compound; case; functional; remark; result
an O vacancy in amorphous InGaZnO4 of low density (4.75 g/cm³); 168-atom sample no. 6, Fermi level at the conduction band minimum, against ½O2; HISS; "a learned potential made the glass; not checked against measurements"; formation plus migration energy for long-range diffusion, from the lowest-energy site, charge state +2 5.45 eV
an O vacancy in amorphous Ga-Zn oxide (Ga:Zn = 1:1); 162-atom sample no. 7, Fermi level at the conduction band minimum, against ½O2; HSE06 (relaxed in HSE06); "a learned potential made the glass; not checked against measurements"; formation plus migration energy for long-range diffusion, from the lowest-energy site, charge state +2 5.13 eV
interstitial hydrogen in amorphous In2O3; 180-atom sample no. 7, Fermi level at the conduction band minimum, against ½H2; HSE06; "a learned potential made the glass; the activation energy is too high, to judge by measurements"; formation plus migration energy for long-range diffusion, from the lowest-energy site, charge state +1 -0.23 eV
H interstitial in amorphous In-Zn-O (In:Zn = 1:2); mean over samples, Fermi level at the conduction band minimum, against ½H2; DD-PBE0; "a learned potential made the glass; the activation energy is too high, to judge by measurements"; formation plus migration energy for long-range diffusion, from the lowest-energy site, charge state +1 0.35 eV